Computed values

Task: estimate the r²SCAN result for a (100) slab of GdNi4As2 (P4_2/mnm, #136) (7.2 Å thick layer).
Answer: DOS near E_F (about ±0.2 eV) 0.798 states/eV per atom, spin polarisation near the Fermi level -22.22 % and largest atomic spin magnetic moment 6.842 μ_B

Task: estimate the HSE06 result for V4ZnC2S (P-6m2, #187).
Answer: calculated band gap 0.0 eV